Computed values

A neutral Al-on-Ti antisite in Ti3Ir2NiAl3 (space group P-62m) (27-atom cell) was studied in DFT-PBEsol (remark: doubtful: the average over energy may be far from the value at the Fermi level itself, and can even change the other way), where its near-Fermi-level density of states (DOS, window half-width ≈ 0.4 eV) equals 0.499 states/eV per atom.
Ir replacing Au (IrAu) in β-Ti3Au (space group No. 223) (substitution level 1/8) was studied in WC, where its near-Fermi-level density of states (DOS, window half-width ≈ 0.4 eV) equals 1.151 states/eV per atom.